First-principles data

- TaNbC (P3m1): DFT (PBE) (remark: doubtful) ⟨vF⟩ 3.140 10⁵ m/s